Computed values

SiGe (F-43m) with 6.25% of the Ge atoms replaced by Tl (1.5×10²¹ cm⁻³), ordered alloy, neutral dopants in a periodic supercell, undoped r2SCAN lattice parameters, without SOC
functional: LAK on r²SCAN geometries
remark: the same calculation in HSE06 missed its lab check
theoretical change in the band gap on doping (between the host-like band edges): -0.221 eV

hydroxylated monoclinic ZrO2(-111), with 2.3 terminal OH, 2.3 bridging OH and 2.3 H2O per nm²
functional: r²SCAN+rVV10
remark: a thin slab's edges, which may be those of its other face
valence band maximum relative to the vacuum level: -6.65 eV
conduction band minimum relative to the vacuum level: -2.24 eV

Si-terminated C54-TiSi₂(111) surface with one Si atom at 3.1 Å depth replaced by P, unit cell with a < b < c
functional: rev-vdW-DF2
remark: the clean surface is partly reconstructed
height of P above the clean surface's top atoms: -3.15 Å
displacement of P from the lattice site: 0.04 Å
distance from P to the nearest Ti: 2.47 Å
distance from P to the nearest Si: 2.51 Å
Bader charge of P: -1.05 e
largest displacement of a host atom: 0.11 Å

gas-phase reaction HfCpCl3 + SiF(OSiH3)3 → HfCpCl2F + SiCl(OSiH3)3, second reactant: a molecular model of a fluoride; surface modeled: silica
functional: transition-state theory with Eckart tunneling on ωB97M-V//ωB97X-D3(BJ)
remark: not checked against measurements; another of the model's groups binds in the highest saddle, which may lie too low
log10 of the rate constant in cm³ molecule⁻¹ s⁻¹ (100 °C, high-pressure limit): -25.5
log10 of the rate constant in cm³ molecule⁻¹ s⁻¹ (200 °C, high-pressure limit): -23.9
log10 of the rate constant in cm³ molecule⁻¹ s⁻¹ (300 °C, high-pressure limit): -22.9
log10 of the rate constant in cm³ molecule⁻¹ s⁻¹ (400 °C, high-pressure limit): -22.1